DFT results

Compound & System & Method & Remark & Result \\
\hline
third transition state (TS3) in the aqueous cleavage of the Si-Si bond of SiF$_{3}$-SiH(SiH$_{3}$)$_{2}$, a cluster model of silicon, by OH⁻ & 3 further explicit waters, etchant at 1 mol/L, associative path; at this point: H transfer & B3LYP-D4/C-PCM & - & Si–Si distance to the leaving group 4.478 Å; unsigned wavenumber of the imaginary mode 437 1/cm \\
the first transition state in the aqueous oxidation of the Si-Si bond of Si(OH)3-SiH2BH3⁻ (a cluster model of boron-doped silicon) by HO2⁻ & 3 further explicit waters, etchant at 1 mol/L, multistep oxidation; at this point: Si-O forms & B3LYP-D4/C-PCM & continuum solvation is poor at so high a charge & Si–Si distance to the leaving group 2.357 Å; unsigned wavenumber of the imaginary mode 151 1/cm; length of the partially formed Si-O bond 2.335 Å; angle of the bond being formed to the leaving-group bond 79 deg \\
intermediate in the aqueous oxidation of the Si-Si bond of SiH-Si at a corner of a ten-atom cage cut from silicon and capped with H, as on a (111) face (a cluster model of silicon) by ClO⁻ & 3 further explicit waters, etchant at 1 mol/L, multistep oxidation; at this point: with the bond whole & B3LYP-D4/C-PCM & - & Si–Si distance to the leaving group 2.369 Å \\